AlBa2F7 (P42/m)
functional: r2SCAN
static dielectric constant: 8